2H-molybdenum ditelluride, Te-site Sn by hybrid DFT (HSE06) => distance from the Sn atom to its nearest neighbour, Mo (charge 0) 2.71 Å, displacement of the Sn atom from the lattice site (charge 0) 0.30 Å, distance from the Sn atom to its nearest neighbour, Mo (charge -1) 2.74 Å, displacement of the Sn atom from the lattice site (charge -1) 0.03 Å